DFT results

crystal  symmetry  case  theory  strongest infrared line between 830 and 1150 cm⁻¹ [cm⁻¹]  strength of the strongest infrared line between 830 and 1150 cm⁻¹ [km/mol per formula unit]  strength per volume of all the infrared lines between 830 and 1150 cm⁻¹ [km/mol per Å³]  share of the strongest infrared line between 830 and 1150 cm⁻¹ in the strength of all [%]  highest vibration at Γ, without the longitudinal shift [cm⁻¹]
boric oxide  P61  window: 830 1150  r²SCAN  848  906  54.05  17  1276